{"compound": "H:Si₀.₅Ge₀.₅(100)-(2×1) with both atoms of every dimer singly H-terminated", "system": "surface Ge atom (bonded to H and 3 Si; level with the surface's top heavy atom)", "method": "PBEsol ΔSCF on r2SCAN+rVV10 geometries", "remark": "one random arrangement of the alloy; a 3p hole stands in for the 3d one", "Ge 3d5/2 ionization potential (IP, relative to vacuum, aligned to one experimental line) [eV]": 33.88, "Ge 3d5/2 binding energy shift relative to the substrate peak [eV]": 0.20}
{"compound": "pristine p(2×2)-reconstructed Ge(100) with buckled dimers", "system": "surface Ge atom (bonded to 3 Ge, and to Si of the adsorbate; 0.4 Å below the adsorbate-free surface's top heavy atom) beside reacted SiH2Cl2 (split into ClH2Si (on Ge) and Cl (on Ge)), θ = 0.78 nm⁻²", "method": "r2SCAN ΔSCF on r2SCAN+rVV10 geometries", "remark": "its lab check passed, but had no case like this; a 3p hole stands in for the 3d one; other products may be lower", "Ge 3d5/2 XPS peak position on a binding-energy scale zeroed at the adsorbate-free surface's vacuum level and calibrated with one measured line [eV]": 33.86, "Ge 3d5/2 binding energy shift relative to the substrate peak [eV]": 0.06, "Ge 3d5/2 initial-state shift vs. the substrate line [eV]": -0.04, "Ge 3d5/2 final-state shift vs. the substrate line [eV]": 0.10}